At the PBE+U level, CsMn3P5O19 (No. 8) shows a largest spin moment on one atom of 3.130 μB.
According to revPBE, SnGe2 (No. 12) ((001) biaxial strain, ε = +3%) has a density of states within about 0.2 eV of the Fermi level of 0.062 states/eV per atom.
At the PBEsol level, ZnCuMn4O8 (F-43m) shows a density of 5.868 g/cm³, a mean distance to the nearest neighbour of 1.931 Å, a lattice constant a of 8.141 Å and a mean distance from the Zn site to its 4 nearest neighbours of 1.940 Å.
At the PBEsol level, Cu2TlSe2 (No. 139) (under uniaxial strain of -1.5% in the [100] direction) shows a volume of 20.1 Å³ per atom.
According to CHGNet 0.3.0 (machine-learned potential), epsilon-FeSi (under uniaxial strain of +0.8% in the [001] direction) has an energy relative to the unstrained cell of 0.153 meV/atom and a uniaxial stress, positive in tension of 0.414 GPa.
According to PBE, CaF2-type NiSi2 ((110) biaxial strain, ε = -0.8%) has a density of states within about 0.2 eV of the Fermi level of 0.302 states/eV per atom, a mean Fermi velocity of 6.753 10⁵ m/s, an energy relative to the unstrained cell of 1.107 meV/atom and a mean in-plane stress, positive in tension of -1.731 GPa.
At the PBE level, Hf3BC2 (No. 139) (P = 16 GPa) shows a lattice constant a of 3.257 Å, a lattice constant c of 13.78 Å, a density of 12.96 g/cm³, a mean distance to the nearest neighbour of 2.262 Å, a shortest distance from B to its first shell of neighbours of 2.303 Å and a longest distance from B to its first shell of neighbours of 2.336 Å.
At the PBE level, BiVTe4 (No. 10) (-3.6% biaxial (001) strain at constant perpendicular cell length) shows a density of states within about 0.2 eV of the Fermi level of 0.513 states/eV per atom, a spin polarisation near the Fermi level of 36.36 % and a largest spin moment on one atom of 1.055 μB.